First-principles data

We ran GGA-PBE on the (110) surface of L10 MnGa [P4/mmm] (11.3 Å film) (remark: doubtful: it includes the strain energy of another functional's geometry) and found that its surface formation energy is 1.3 J/m2.
We ran PET-OMat-S (machine-learned potential) on a neutral missing Mo atom in ordered W0.5Mo0.5Ge0.5Si1.5 [P4mm, #99] (24-site supercell, all Δμ = 0 relative to the elemental phases) and found that its formation energy E_f is 3.3 eV.
When substitutional S on the Cl site (next to 2 K and 4 Rb) in RbK2Cl3 [I4/mmm, #139] (1/15 substitution) is calculated with HSE06 hybrid DFT, the theoretical max. energy gap near E_F is 3.170 eV, the theoretical ε(lowest unoccupied) − ε(highest occupied) is 1.904 eV, the M_tot per cell is 1 μB and the highest spin moment of any atom is 0.791 μB.
When substitutional Br on the Te site (next to 3 Hf) in TiHf2Se4Te2 [P3m1, #156] (with 12.5% bromine) is calculated with r²SCAN+D3(BJ) (remark: doubtful), the mean density of states in a window of roughly ±0.4 eV centred on E_F is 0.209 states/eV per atom.
When PbSn4SeTe4 [I4mm] is calculated with r2SCAN meta-GGA, the theoretical smallest direct gap is 0.307 eV.
We ran GGA-PBEsol on ordered Li2ZnSi0.5Ge0.5O4 [Pm, #6] and found that its atomic volume is 10 Å³/atom.
When a film with its surfaces parallel to the (111) planes of Al2Pd (thickness ~14 Å, Sc replacing the outermost Al atoms) is calculated with GGA-PBE (remark: doubtful), the mean density of states in a window of roughly ±0.2 eV centred on E_F is 0.717 states/eV per atom.
When Au(111) surface [Fm-3m, #225] (14.4-Å-thick slab) is calculated with GGA-PBE, the mean density of states in a window of roughly ±0.2 eV centred on E_F is 0.299 states/eV per atom.
We ran PBE+D3(BJ) on a two-dimensional (2D) nanosheet of Sn5MgO6 [Pmm2, #25] (2L) and found that its theoretical smallest direct gap is 1.729 eV.
When ordered Ba2Hf0.5Zr0.5PbO6 [I4/mmm, #139] is calculated with WC (remark: doubtful), the hole effective mass (harmonic mean over directions) is 1.428 m₀.
We ran GGA-PBEsol on hexagonal Na3Sb(10-11) surface [P6_3/mmc, #194] (8.3-Å-thick slab) and found that its surface formation energy is 0.4 J/m2.
We ran SevenNet-l3i5+D3(BJ) (machine-learned potential) on Zn2CdO3(010) surface [Imm2, #44] (20.0-Å-thick slab) and found that its surface formation energy is 1.1 J/m2.
When a two-dimensional (2D) nanosheet of CrPS4 is calculated with LAK, the E_vac − E_CBM is 4.6 eV.
When the (100) surface of KNi2Se2 [I4/mmm] (3.9 Å film) is calculated with WC, the electron work function is 4.4 eV.
When the (010) surface of Ti2SiGe [C2/m] (5.4 Å film) is calculated with GGA-PBEsol, the mean density of states in a window of roughly ±0.2 eV centred on E_F is 0.876 states/eV per atom.
When a two-dimensional (2D) nanosheet of Cr2VSeSTe4 is calculated with GGA-PBEsol (remark: doubtful), the electron work function is 4.9 eV.
When RuZrSr2O6 [C2/m, #12] is calculated with r2SCAN meta-GGA, the highest spin moment of any atom is 1.518 μB.
We ran DFT-LDA on TaLaO4 [P2/c, #13] and found that its formation energy is -3.6 eV/atom.
We ran r2SCAN meta-GGA on a neutral missing S atom (site 2 of 2) in LiHS [Pcca, #54] (48-site supercell, all Δμ = 0 relative to the elemental phases) (remark: doubtful: it includes the strain energy of another functional's geometry) and found that its formation energy E_f is 2.6 eV.
We ran PET-OMat-S (machine-learned potential) on GaBP2(11-20) surface [P3m1, #156] (5.2-Å-thick slab) and found that its surface formation energy is 0.6 J/m2.
We ran r2SCAN meta-GGA on tetragonal Fe2As(100) surface [P4/nmm, #129] (9.2-Å-thick slab) and found that its mean density of states in a window of roughly ±0.2 eV centred on E_F is 0.731 states/eV per atom, its DOS spin polarization near E_F is -49.70 % and its highest spin moment of any atom is 2.946 μB.
We ran DFT-LDA on the (100) surface of VCo3 [I4/mmm] (6.9 Å film) (remark: doubtful: it includes the strain energy of another functional's geometry) and found that its surface formation energy is 3.8 J/m2.
When MoN [P6_3/mmc, #194] is calculated with GGA-PBEsol, the lattice constant a is 2.833 Å and the lattice parameter c is 11.31 Å.
When ordered RbAl0.25Ga0.75O2 [P-4m2, #115] is calculated with GGA-PBEsol, the theoretical bandgap energy is 2.8 eV.